Relaxed structures from a DFT study of B substituting for Si at the Σ5 (310)[001] symmetric tilt grain boundary in diamond-cubic Si

They can include metastable forms and reference structures, such as a clean host or a free molecule. Learned potentials proposed many of the starting structures, and made any amorphous part.

A periodic cell (BSi143), relaxed in r2SCAN:
144
Lattice="5.4442 8.6081 0 -5.4442 8.6081 0 0 0 31.271" pbc="T T T"
Si -0.723 3.434 0.387
Si -0.724 12.041 0.387
Si -2.531 10.488 0.914
Si 2.913 10.489 0.912
Si -1.737 5.476 0.992
Si -1.736 14.084 0.989
Si -0.308 7.255 1.699
Si -0.306 15.862 1.698
Si 1.073 3.032 1.897
Si 1.072 11.639 1.897
Si -1.615 9.044 2.57
Si 3.83 9.043 2.565
Si 2.352 4.784 2.751
Si 2.351 13.389 2.755
Si 1.025 6.529 3.521
Si 1.026 15.137 3.521
Si -0.253 2.091 3.582
Si -0.253 10.701 3.585
Si -3.005 8.224 4.337
Si 2.441 8.224 4.332
Si -1.656 3.85 4.389
Si -1.655 12.466 4.385
Si -0.313 5.611 5.234
Si -0.306 14.222 5.237
Si -4.349 9.897 5.305
Si 1.1 9.896 5.305
Si -1.674 7.326 6.098
Si 3.77 7.329 6.094
Si -3.003 11.642 6.134
Si 2.449 11.633 6.147
Si 1.05 4.757 6.96
Si -0.282 9.022 6.993
Si 5.159 9.026 6.998
Si 1.067 13.367 6.96
Si 2.42 6.463 7.844
Si -1.635 10.765 7.832
Si -3.013 6.465 7.861
Si 3.804 10.757 7.865
Si -0.294 3.909 8.707
Si -4.389 8.164 8.727
Si 1.057 8.165 8.728
Si -0.283 12.51 8.689
Si -2.994 9.898 9.544
Si -1.677 5.603 9.629
Si 2.445 9.881 9.586
Si -1.678 14.195 9.586
Si 1.095 3.019 10.375
Si 1.09 11.629 10.378
Si -0.281 7.327 10.478
Si -0.315 15.923 10.45
Si 3.762 9.024 11.348
Si -1.653 9.079 11.292
Si 2.442 4.693 11.355
Si 2.405 13.312 11.382
Si -0.256 2.196 12.087
Si -0.245 10.844 12.117
Si 1.074 6.414 12.183
Si 0.958 14.996 12.193
Si -3.106 8.13 12.894
Si -1.623 3.84 13.101
Si 2.489 8.048 13.122
Si -1.606 12.527 13.132
Si -4.414 9.833 13.776
Si 1.087 9.83 13.755
Si -0.311 5.649 13.939
Si -0.493 14.489 14.031
Si -1.736 7.432 14.64
B 3.695 7.447 14.659
Si -2.56 11.018 14.718
Si 2.927 10.969 14.736
Si 4.617 9.242 15.189
Si -0.736 9.48 15.245
Si 0.783 5.22 15.985
Si 0.71 13.811 15.984
Si 2.662 6.808 16.332
Si -2.912 6.725 16.533
Si 1.692 3.124 16.594
Si 1.723 11.756 16.579
Si 0.253 1.309 17.245
Si 0.32 9.965 17.31
Si -1.043 5.585 17.486
Si -1.082 14.203 17.489
Si 1.672 8.157 18.086
Si -3.835 8.185 18.166
Si -2.342 3.837 18.33
Si -2.363 12.442 18.333
Si -1.025 2.073 19.094
Si -1.023 10.703 19.113
Si 0.289 6.538 19.151
Si 0.25 15.13 19.175
Si -2.438 9.007 19.922
Si 2.999 8.995 19.9
Si 1.661 4.761 19.974
Si 1.666 13.373 19.968
Si 0.309 3.003 20.807
Si 0.317 11.62 20.819
Si -1.074 7.336 20.876
Si 4.35 7.335 20.895
Si -2.431 5.598 21.71
Si 3.002 5.593 21.721
Si -3.767 9.899 21.683
Si 1.679 9.892 21.672
Si -1.054 3.86 22.534
Si -1.051 12.472 22.543
Si -5.158 8.209 22.583
Si 0.287 8.209 22.579
Si -3.798 6.465 23.423
Si 1.639 6.462 23.43
Si -2.418 10.77 23.428
Si 3.026 10.766 23.421
Si 0.286 4.718 24.273
Si -1.056 9.064 24.316
Si 4.388 9.064 24.318
Si 0.293 13.33 24.275
Si -2.442 7.336 25.137
Si 3.002 7.336 25.138
Si 1.678 3.027 25.178
Si 1.679 11.633 25.174
Si 0.315 1.31 26.04
Si -1.094 5.593 25.964
Si 0.315 9.918 26.038
Si -1.091 14.203 25.965
Si -2.436 3.921 26.937
Si -3.786 8.16 26.889
Si 1.659 8.16 26.889
Si -2.434 12.531 26.937
Si 0.256 6.396 27.688
Si 0.257 15.006 27.689
Si -1.022 2.227 27.752
Si -1.022 10.834 27.751
Si -2.347 9.087 28.522
Si 3.097 9.088 28.522
Si 1.62 4.741 28.704
Si 1.619 13.348 28.704
Si -1.069 7.335 29.376
Si 4.375 7.337 29.376
Si 0.311 2.952 29.574
Si 0.31 11.559 29.574
Si -3.704 9.781 30.283
Si 1.739 9.781 30.283
Si -2.91 6.184 30.361
Si 2.534 6.186 30.36
Si -4.716 7.737 30.885
Si 0.727 7.737 30.886

A periodic cell (BSi143), relaxed in r2SCAN:
144
Lattice="5.4442 8.6081 0 -5.4442 8.6081 0 0 0 31.271" pbc="T T T"
Si -0.728 3.432 0.386
Si -0.727 12.04 0.387
Si -2.534 10.487 0.911
Si 2.91 10.488 0.911
Si -1.741 5.475 0.989
Si -1.739 14.083 0.988
Si -0.311 7.251 1.7
Si -0.309 15.862 1.696
Si 1.07 3.03 1.894
Si 1.07 11.639 1.896
Si -1.617 9.043 2.566
Si 3.827 9.043 2.563
Si 2.347 4.782 2.748
Si 2.348 13.391 2.751
Si 1.023 6.525 3.524
Si 1.024 15.139 3.52
Si -0.254 2.09 3.581
Si -0.256 10.7 3.582
Si -3.003 8.226 4.334
Si 2.437 8.225 4.328
Si -1.655 3.854 4.38
Si -1.659 12.463 4.379
Si -0.311 5.606 5.241
Si -0.318 14.223 5.229
Si -4.348 9.897 5.304
Si 1.098 9.896 5.3
Si -1.669 7.33 6.094
Si 3.762 7.331 6.091
Si -2.999 11.642 6.134
Si 2.446 11.638 6.129
Si 1.06 13.368 6.942
Si 1.056 4.751 6.973
Si -0.275 9.026 6.997
Si 5.158 9.022 6.993
Si -3.023 6.464 7.838
Si 2.411 6.476 7.847
Si -1.632 10.764 7.832
Si 3.805 10.765 7.837
Si -0.284 3.885 8.717
Si -4.388 8.163 8.725
Si -0.279 12.516 8.681
Si 1.055 8.184 8.75
Si -2.992 9.898 9.544
Si -1.677 5.589 9.581
Si 2.467 9.914 9.572
Si -1.679 14.199 9.572
Si 1.083 2.985 10.41
Si 1.099 11.655 10.374
Si -0.339 7.324 10.46
Si -0.31 15.915 10.454
Si 2.433 4.693 11.324
Si -1.713 9.055 11.326
Si 3.829 9.087 11.315
Si -2.983 4.717 11.365
Si 1.018 6.387 12.133
Si -0.268 10.824 12.069
Si 1.03 15.031 12.176
Si -0.089 2.116 12.257
Si 2.35 8.136 12.901
Si -3.265 8.326 13.001
Si -1.56 3.827 13.075
Si -1.673 12.431 13.085
B -4.394 9.871 13.729
Si 1.061 9.885 13.752
Si -0.34 5.682 13.936
Si -0.342 14.237 13.941
Si -1.793 7.462 14.613
Si 3.753 7.466 14.633
Si -2.761 10.909 14.585
Si 2.964 10.99 14.713
Si -0.527 0.885 15.064
Si -0.798 9.505 15.216
Si 0.733 5.203 15.997
Si 0.733 13.766 16.003
Si -2.916 6.727 16.527
Si 2.558 6.753 16.523
Si 1.721 3.129 16.558
Si 1.754 11.719 16.591
Si 0.303 1.351 17.256
Si 0.286 9.967 17.287
Si -1.071 5.584 17.502
Si -1.064 14.182 17.506
Si -3.833 8.184 18.164
Si 1.602 8.18 18.165
Si -2.355 12.426 18.319
Si -2.347 3.826 18.35
Si -1.024 2.068 19.092
Si -1.028 10.692 19.117
Si 0.252 6.52 19.184
Si 0.255 15.134 19.184
Si -2.441 8.995 19.927
Si 2.996 9.001 19.923
Si 1.655 4.747 19.962
Si 1.657 13.367 19.979
Si 0.308 2.992 20.809
Si 0.308 11.613 20.825
Si -1.098 7.325 20.904
Si 4.339 7.325 20.898
Si -2.446 5.584 21.728
Si 2.993 5.579 21.717
Si -3.773 9.889 21.686
Si 1.671 9.894 21.687
Si -1.058 3.851 22.538
Si -1.062 12.464 22.547
Si -5.166 8.2 22.585
Si 0.283 8.202 22.589
Si -3.813 6.456 23.434
Si 1.633 6.453 23.429
Si -2.424 10.76 23.433
Si 3.022 10.762 23.433
Si 0.282 4.71 24.276
Si -1.062 9.057 24.323
Si 4.382 9.056 24.322
Si 0.281 13.32 24.281
Si -2.449 7.329 25.142
Si 2.996 7.327 25.139
Si 1.671 3.019 25.181
Si 1.672 11.629 25.18
Si 0.309 1.302 26.043
Si -1.1 5.587 25.966
Si 0.31 9.912 26.043
Si -1.1 14.196 25.97
Si -2.441 3.916 26.941
Si -3.791 8.154 26.893
Si 1.653 8.153 26.89
Si -2.442 12.524 26.941
Si 0.251 6.391 27.689
Si 0.251 14.999 27.691
Si -1.028 2.221 27.753
Si -1.027 10.83 27.753
Si -2.351 9.083 28.523
Si 3.091 9.083 28.522
Si 1.614 4.736 28.706
Si 1.614 13.344 28.706
Si -1.073 7.331 29.376
Si 4.37 7.332 29.376
Si 0.305 2.947 29.574
Si 0.306 11.555 29.575
Si -3.708 9.778 30.283
Si 1.735 9.777 30.283
Si -2.914 6.182 30.36
Si 2.53 6.182 30.36
Si -4.72 7.735 30.884
Si 0.724 7.733 30.887

A periodic cell (BSi143), relaxed in r2SCAN:
144
Lattice="5.4442 8.6081 0 -5.4442 8.6081 0 0 0 31.271" pbc="T T T"
Si -0.73 3.434 0.394
Si -0.731 12.043 0.391
Si -2.537 10.49 0.919
Si 2.906 10.491 0.918
Si -1.742 5.478 0.994
Si -1.744 14.086 0.994
Si -0.313 7.258 1.705
Si -0.313 15.864 1.702
Si 1.067 3.031 1.906
Si 1.065 11.644 1.902
Si -1.62 9.048 2.577
Si 3.825 9.047 2.572
Si 2.345 4.786 2.757
Si 2.346 13.395 2.756
Si 1.022 6.533 3.528
Si 1.02 15.141 3.526
Si -0.257 2.091 3.596
Si -0.258 10.707 3.592
Si -3.011 8.229 4.343
Si 2.438 8.229 4.34
Si -1.658 3.859 4.387
Si -1.664 12.469 4.393
Si -0.316 5.617 5.241
Si -0.315 14.226 5.242
Si -4.354 9.895 5.324
Si 1.099 9.904 5.31
Si -1.68 7.331 6.103
Si 3.767 7.336 6.105
Si -3.01 11.647 6.147
Si 2.451 11.646 6.144
Si 1.045 4.768 6.972
Si -0.286 9.029 6.995
Si 5.161 9.021 7.028
Si 1.058 13.37 6.962
Si -1.639 10.769 7.843
Si -3.024 6.467 7.861
Si 2.42 6.471 7.855
Si 3.813 10.778 7.857
Si -0.287 3.925 8.73
Si 1.05 8.174 8.73
Si -0.285 12.516 8.7
Si -4.39 8.152 8.771
Si -1.709 5.604 9.635
Si -2.993 9.899 9.557
Si 2.443 9.905 9.555
Si -1.676 14.205 9.598
Si 1.126 3.041 10.394
Si 1.087 11.635 10.39
Si -0.315 7.33 10.461
Si -0.289 15.885 10.518
Si -1.673 9.077 11.319
Si 3.789 9.051 11.28
Si 2.499 4.697 11.398
Si 2.374 13.339 11.409
Si -0.248 2.213 12.08
Si 1.037 6.382 12.136
Si -0.259 10.87 12.135
Si 0.867 14.92 12.363
Si -3.141 8.103 12.909
Si 2.398 8.095 12.931
Si -1.625 3.851 13.093
Si -1.457 12.671 13.197
Si 1.096 9.848 13.753
Si -4.343 9.908 13.755
Si -0.314 5.658 13.94
B -0.319 14.281 13.955
Si 3.864 7.255 14.559
Si -1.737 7.448 14.639
Si 2.935 10.985 14.74
Si -2.488 11.095 14.704
Si 4.732 9.393 15.22
Si -0.728 9.489 15.239
Si 0.623 13.825 15.778
Si 0.731 5.172 16.007
Si -2.964 6.697 16.477
Si 2.564 6.721 16.474
Si 1.685 11.805 16.542
Si 1.732 3.117 16.6
Si 0.305 1.333 17.295
Si 0.32 9.987 17.298
Si -1.097 5.583 17.482
Si -1.053 14.164 17.455
Si 1.631 8.174 18.127
Si -3.827 8.154 18.154
Si -2.383 3.833 18.319
Si -2.349 12.44 18.343
Si -1.046 2.084 19.092
Si -1.028 10.687 19.115
Si 0.249 6.53 19.152
Si 0.246 15.11 19.157
Si -2.443 8.989 19.917
Si 2.997 8.992 19.912
Si 1.649 4.762 19.964
Si 1.651 13.361 19.974
Si 0.296 3.005 20.804
Si 0.304 11.608 20.825
Si -1.092 7.324 20.889
Si 4.343 7.318 20.88
Si -2.448 5.586 21.717
Si 2.987 5.588 21.718
Si -3.781 9.892 21.671
Si 1.671 9.888 21.68
Si -1.061 3.856 22.539
Si -1.067 12.466 22.543
Si -5.169 8.199 22.573
Si 0.279 8.201 22.584
Si -3.812 6.459 23.427
Si 1.631 6.457 23.433
Si -2.433 10.762 23.424
Si 3.018 10.761 23.427
Si 0.278 4.713 24.277
Si -1.067 9.06 24.316
Si 4.381 9.056 24.314
Si 0.278 13.324 24.277
Si -2.453 7.331 25.139
Si 2.993 7.331 25.141
Si 1.669 3.021 25.178
Si 1.669 11.63 25.176
Si 0.305 1.304 26.04
Si -1.103 5.59 25.967
Si 0.304 9.914 26.04
Si -1.101 14.198 25.969
Si -2.445 3.918 26.94
Si -3.794 8.157 26.892
Si 1.65 8.158 26.891
Si -2.445 12.526 26.94
Si 0.248 6.394 27.691
Si 0.248 15.002 27.693
Si -1.03 2.223 27.754
Si -1.03 10.832 27.754
Si -2.355 9.086 28.525
Si 3.088 9.086 28.525
Si 1.611 4.739 28.707
Si 1.612 13.347 28.708
Si -1.076 7.335 29.378
Si 4.367 7.335 29.379
Si 0.303 2.95 29.578
Si 0.302 11.558 29.577
Si -3.711 9.78 30.288
Si 1.733 9.781 30.288
Si -2.916 6.184 30.363
Si 2.526 6.184 30.363
Si -4.724 7.737 30.888
Si 0.72 7.737 30.889

A periodic cell (BSi143), relaxed in r2SCAN:
144
Lattice="5.4442 8.6081 0 -5.4442 8.6081 0 0 0 31.271" pbc="T T T"
Si -0.725 3.431 0.395
Si -0.724 12.041 0.394
Si -2.53 10.489 0.92
Si 2.913 10.486 0.922
Si -1.737 5.476 0.997
Si -1.737 14.084 0.995
Si -0.307 7.255 1.707
Si -0.308 15.862 1.704
Si 1.074 3.032 1.903
Si 1.073 11.64 1.904
Si -1.613 9.047 2.578
Si 3.83 9.042 2.579
Si 2.353 4.783 2.758
Si 2.351 13.392 2.759
Si 1.03 6.531 3.528
Si 1.025 15.139 3.526
Si -0.251 2.093 3.59
Si -0.247 10.702 3.595
Si -3.007 8.229 4.341
Si -1.651 3.856 4.389
Si 2.446 8.221 4.352
Si -1.652 12.465 4.391
Si -0.307 5.614 5.239
Si -0.308 14.225 5.242
Si -4.351 9.899 5.316
Si 1.107 9.899 5.317
Si -1.672 7.33 6.095
Si 3.771 7.322 6.122
Si -2.996 11.64 6.142
Si 2.459 11.645 6.149
Si 1.062 4.76 6.961
Si -0.28 9.023 7
Si 5.157 9.031 7.014
Si 1.064 13.368 6.958
Si -3.013 6.467 7.849
Si -1.632 10.763 7.845
Si 2.428 6.449 7.883
Si 3.811 10.78 7.873
Si -0.251 3.915 8.722
Si -4.383 8.163 8.733
Si 1.055 8.159 8.734
Si -0.28 12.519 8.694
Si -1.668 5.598 9.597
Si -2.983 9.891 9.565
Si 2.418 9.91 9.568
Si -1.692 14.157 9.644
Si 1.155 3.05 10.407
Si 1.043 11.632 10.412
Si -0.312 15.905 10.444
Si -0.284 7.307 10.478
Si -1.637 9.082 11.322
Si 3.78 9.054 11.275
Si 2.425 13.311 11.341
Si 2.598 4.596 11.536
Si -0.255 2.22 12.064
Si 1.082 6.328 12.144
Si -0.386 10.995 12.174
Si 0.969 14.958 12.172
Si -3.13 8.127 12.901
Si 2.322 8.152 12.902
Si -1.619 3.87 13.088
B -1.609 12.441 13.053
Si -4.349 9.924 13.733
Si 1.04 9.921 13.719
Si -0.474 14.045 13.84
Si -0.31 5.679 13.942
Si -2.459 11.192 14.527
Si 3.713 7.374 14.602
Si -1.741 7.464 14.639
Si 2.915 11.005 14.723
Si 4.734 9.437 15.212
Si -0.764 9.537 15.211
Si 0.679 13.749 15.936
Si 0.72 5.173 16.01
Si 1.783 3.132 16.51
Si -2.942 6.702 16.494
Si 2.529 6.729 16.52
Si 1.724 11.738 16.604
Si 0.341 1.361 17.272
Si 0.289 9.966 17.296
Si -1.091 5.573 17.498
Si -1.072 14.178 17.493
Si -3.828 8.161 18.155
Si 1.602 8.175 18.161
Si -2.362 12.428 18.325
Si -2.356 3.82 18.357
Si -1.008 2.077 19.099
Si -1.034 10.692 19.119
Si 0.241 6.518 19.177
Si 0.251 15.122 19.175
Si -2.443 8.989 19.924
Si 3.006 8.998 19.916
Si 1.649 4.75 19.963
Si 1.653 13.361 19.985
Si 0.308 2.997 20.822
Si 0.304 11.608 20.829
Si -1.099 7.323 20.904
Si 4.343 7.321 20.894
Si -2.449 5.583 21.732
Si 2.991 5.58 21.717
Si -3.773 9.887 21.685
Si 1.677 9.892 21.683
Si -1.06 3.853 22.547
Si -1.064 12.463 22.549
Si -5.167 8.198 22.586
Si 0.286 8.201 22.588
Si -3.813 6.456 23.438
Si 1.635 6.453 23.432
Si -2.425 10.758 23.434
Si 3.02 10.76 23.435
Si 0.283 4.711 24.282
Si -1.059 9.057 24.323
Si 4.382 9.056 24.323
Si 0.279 13.32 24.285
Si -2.447 7.329 25.145
Si 2.996 7.327 25.143
Si 1.673 3.018 25.184
Si 1.672 11.628 25.184
Si 0.31 1.302 26.046
Si -1.098 5.588 25.972
Si 0.31 9.911 26.047
Si -1.099 14.196 25.975
Si -2.44 3.916 26.945
Si -3.789 8.155 26.897
Si 1.654 8.154 26.895
Si -2.441 12.523 26.946
Si 0.252 6.391 27.695
Si 0.253 15 27.696
Si -1.026 2.221 27.758
Si -1.025 10.83 27.759
Si -2.351 9.083 28.529
Si 3.093 9.083 28.528
Si 1.615 4.736 28.712
Si 1.617 13.345 28.712
Si -1.072 7.332 29.382
Si 4.373 7.332 29.382
Si 0.307 2.947 29.581
Si 0.309 11.555 29.581
Si -3.706 9.778 30.291
Si 1.739 9.778 30.291
Si -2.912 6.182 30.367
Si 2.532 6.182 30.366
Si -4.719 7.735 30.891
Si 0.725 7.735 30.892

A periodic cell (BSi143), relaxed in r2SCAN:
144
Lattice="5.4442 8.6081 0 -5.4442 8.6081 0 0 0 31.271" pbc="T T T"
Si -0.729 3.432 0.386
Si -0.728 12.041 0.384
Si -2.535 10.489 0.911
Si 2.909 10.487 0.912
Si -1.74 5.476 0.988
Si -1.74 14.085 0.988
Si -0.311 7.255 1.696
Si -0.31 15.863 1.696
Si 1.068 3.03 1.895
Si 1.069 11.639 1.894
Si -1.62 9.044 2.565
Si 3.825 9.042 2.569
Si 2.345 4.783 2.748
Si 2.346 13.391 2.749
Si 1.02 6.529 3.519
Si 1.021 15.138 3.519
Si -0.258 2.092 3.583
Si -0.258 10.699 3.58
Si -3.009 8.226 4.333
Si 2.435 8.221 4.337
Si -1.661 3.855 4.383
Si -1.662 12.462 4.379
Si -0.317 5.613 5.232
Si -0.318 14.219 5.229
Si -4.355 9.896 5.307
Si 1.092 9.896 5.302
Si -1.678 7.332 6.095
Si 3.762 7.321 6.103
Si -3.003 11.638 6.133
Si 2.439 11.639 6.134
Si 1.053 4.758 6.954
Si -0.283 9.024 6.997
Si 5.149 9.021 6.997
Si 1.049 13.366 6.951
Si -3.033 6.466 7.841
Si -1.642 10.764 7.84
Si 3.796 10.764 7.845
Si 2.419 6.453 7.864
Si -0.289 3.9 8.688
Si -4.402 8.163 8.732
Si 1.062 8.17 8.733
Si -0.291 12.514 8.692
Si -3.007 9.894 9.549
Si -1.686 5.588 9.581
Si 2.448 9.906 9.575
Si -1.691 14.179 9.625
Si 1.089 3.03 10.376
Si -0.312 7.304 10.439
Si 1.073 11.639 10.388
Si -0.329 15.919 10.461
Si -1.671 9.043 11.289
Si 3.797 9.084 11.329
Si 2.453 4.653 11.419
Si 2.431 13.316 11.351
Si -0.2 2.229 12.143
Si 1.028 6.383 12.14
Si -0.296 10.833 12.098
Si 0.985 14.984 12.172
Si -3.128 8.148 12.924
Si 2.322 8.151 12.935
Si -1.608 3.889 13.1
Si -1.746 12.309 13.273
Si 1.015 9.895 13.785
Si -4.204 10.008 13.829
Si -0.311 5.705 13.962
Si -0.373 14.19 13.954
Si 3.735 7.441 14.645
Si -1.725 7.5 14.654
B -2.559 11.012 14.706
Si 2.915 11.022 14.726
Si 4.776 9.492 15.214
Si -0.936 9.667 15.201
Si 0.777 5.129 15.987
Si 0.74 13.789 16.008
Si 1.891 3.065 16.38
Si -2.888 6.722 16.525
Si 2.547 6.729 16.529
Si 1.73 11.737 16.614
Si 0.382 1.394 17.273
Si 0.252 9.979 17.262
Si -1.042 5.55 17.484
Si -1.054 14.189 17.514
Si 1.588 8.19 18.137
Si -3.812 8.177 18.165
Si -2.353 12.41 18.27
Si -2.336 3.822 18.355
Si -0.986 2.08 19.093
Si -1.019 10.704 19.118
Si 0.257 6.518 19.167
Si 0.27 15.135 19.186
Si 1.668 4.741 19.927
Si -2.428 9.003 19.926
Si 3.009 9.007 19.892
Si 1.671 13.367 19.983
Si 0.321 3.005 20.816
Si 0.318 11.617 20.825
Si -1.086 7.326 20.893
Si 4.345 7.331 20.888
Si -2.437 5.591 21.729
Si 3 5.577 21.693
Si -3.763 9.894 21.684
Si 1.69 9.896 21.671
Si -1.047 3.859 22.541
Si -1.054 12.469 22.541
Si -5.163 8.207 22.58
Si 0.297 8.205 22.575
Si -3.808 6.463 23.43
Si 1.645 6.452 23.414
Si -2.416 10.765 23.429
Si 3.029 10.765 23.425
Si 0.291 4.716 24.276
Si -1.05 9.06 24.312
Si 4.388 9.061 24.318
Si 0.286 13.326 24.277
Si -2.442 7.336 25.136
Si 3.001 7.329 25.13
Si 1.68 3.023 25.178
Si 1.678 11.632 25.173
Si 0.315 1.307 26.04
Si -1.094 5.592 25.963
Si 0.316 9.915 26.037
Si -1.094 14.2 25.967
Si -2.437 3.92 26.935
Si -3.785 8.159 26.889
Si 1.658 8.155 26.883
Si -2.436 12.528 26.94
Si -1.024 2.225 27.75
Si 0.254 6.395 27.687
Si -1.022 10.832 27.749
Si 0.256 15.004 27.688
Si -2.348 9.087 28.521
Si 3.095 9.085 28.518
Si 1.616 4.739 28.704
Si 1.618 13.347 28.702
Si -1.071 7.335 29.374
Si 4.373 7.335 29.374
Si 0.307 2.95 29.573
Si 0.309 11.558 29.572
Si -3.707 9.78 30.281
Si 1.738 9.779 30.28
Si -2.912 6.184 30.358
Si 2.532 6.185 30.358
Si -4.719 7.737 30.884
Si 0.724 7.737 30.884

A periodic cell (BSi143), relaxed in r2SCAN:
144
Lattice="5.4442 8.6081 0 -5.4442 8.6081 0 0 0 31.271" pbc="T T T"
Si -0.731 3.433 0.386
Si -0.731 12.041 0.386
Si -2.538 10.489 0.911
Si 2.907 10.488 0.912
Si -1.743 5.476 0.988
Si -1.744 14.085 0.988
Si -0.313 7.254 1.697
Si -0.313 15.862 1.698
Si 1.067 3.033 1.895
Si 1.068 11.641 1.895
Si -1.619 9.045 2.565
Si 3.825 9.045 2.568
Si 2.344 4.785 2.749
Si 2.347 13.392 2.751
Si 1.02 6.532 3.52
Si 1.022 15.139 3.52
Si -0.257 2.094 3.583
Si -0.257 10.701 3.581
Si -3.007 8.227 4.333
Si 2.435 8.226 4.335
Si -1.658 3.858 4.384
Si -1.658 12.465 4.379
Si -0.314 5.617 5.236
Si -0.314 14.221 5.233
Si -4.348 9.9 5.304
Si 1.095 9.9 5.303
Si -1.678 7.335 6.097
Si 3.768 7.329 6.096
Si -2.998 11.643 6.132
Si 2.443 11.643 6.136
Si 1.063 4.763 6.954
Si -0.282 9.029 6.998
Si 5.158 9.025 6.992
Si 1.054 13.368 6.959
Si -3.032 6.472 7.847
Si -1.637 10.772 7.841
Si 3.809 10.768 7.839
Si 2.428 6.465 7.856
Si -0.282 3.908 8.687
Si -4.401 8.173 8.735
Si 1.064 8.171 8.73
Si -0.283 12.515 8.704
Si -3.003 9.901 9.547
Si -1.675 5.596 9.581
Si 2.458 9.902 9.559
Si -1.671 14.205 9.614
Si 1.093 3.032 10.377
Si -0.308 7.314 10.447
Si 1.1 11.628 10.386
Si -0.316 15.943 10.482
Si -1.661 9.067 11.286
Si 3.771 9.092 11.34
Si 2.445 13.311 11.345
Si 2.444 4.69 11.377
Si -0.233 2.251 12.128
Si -0.243 10.808 12.105
Si 1.021 6.39 12.157
Si 1.046 15.01 12.165
Si -3.053 8.139 12.954
Si 2.287 8.178 12.961
Si -1.628 3.903 13.125
Si -1.616 12.434 13.133
Si -4.319 9.904 13.787
Si 0.895 9.832 13.9
Si -0.311 14.259 13.946
Si -0.337 5.746 13.985
Si 3.707 7.433 14.648
Si -1.595 7.687 14.732
Si 2.861 11.006 14.716
Si -2.329 10.868 14.808
B -0.707 9.501 15.228
Si 4.717 9.482 15.242
Si 0.76 5.134 15.995
Si 0.767 13.807 16.003
Si 2.538 6.711 16.542
Si -2.855 6.769 16.509
Si 1.793 3.083 16.58
Si 1.691 11.718 16.607
Si 0.179 9.913 17.075
Si 0.323 1.347 17.317
Si -1.061 5.544 17.492
Si -1.052 14.179 17.506
Si 1.554 8.204 18.109
Si -3.822 8.153 18.184
Si -2.368 3.811 18.344
Si -2.342 12.427 18.356
Si -1.008 10.647 19.038
Si -1.031 2.073 19.118
Si 0.249 6.519 19.163
Si 0.254 15.118 19.194
Si -2.439 9.003 19.924
Si 2.969 8.993 19.89
Si 1.654 4.757 19.973
Si 1.654 13.349 19.985
Si 0.303 3.003 20.823
Si 0.297 11.581 20.782
Si -1.101 7.318 20.891
Si 4.323 7.326 20.887
Si -2.452 5.582 21.726
Si 2.989 5.581 21.724
Si -3.774 9.891 21.683
Si 1.668 9.883 21.675
Si -1.063 3.854 22.548
Si -1.063 12.448 22.52
Si -5.178 8.203 22.574
Si 0.277 8.195 22.58
Si -3.822 6.456 23.426
Si 1.63 6.452 23.435
Si -2.429 10.76 23.429
Si 3.013 10.758 23.424
Si 0.277 4.711 24.283
Si -1.067 9.053 24.316
Si 4.377 9.056 24.317
Si 0.274 13.312 24.263
Si -2.458 7.329 25.136
Si 2.992 7.328 25.14
Si 1.669 3.018 25.181
Si 1.666 11.625 25.174
Si 0.304 1.302 26.039
Si -1.107 5.588 25.967
Si 0.304 9.909 26.038
Si -1.103 14.19 25.959
Si -2.448 3.915 26.937
Si -3.796 8.154 26.89
Si 1.649 8.154 26.89
Si -2.445 12.524 26.94
Si 0.245 6.392 27.689
Si 0.247 14.996 27.684
Si -1.032 2.221 27.751
Si -1.031 10.828 27.751
Si -2.357 9.083 28.521
Si 3.088 9.083 28.521
Si 1.609 4.737 28.704
Si 1.61 13.343 28.704
Si -1.078 7.333 29.376
Si 4.366 7.33 29.372
Si 0.301 2.947 29.573
Si 0.302 11.555 29.574
Si -3.713 9.778 30.283
Si 1.733 9.778 30.284
Si -2.919 6.181 30.359
Si 2.526 6.182 30.358
Si -4.725 7.734 30.882
Si 0.72 7.735 30.884
